Simulation summary

compound & symmetry & system & functional & surface energy per unit area [J/m2] \\
\hline
trigonal Ca2ScO3 (calcium scandium oxide) & P-3m1, no. 164 & (0001) slab & r2SCAN+rVV10 & 1.24 \\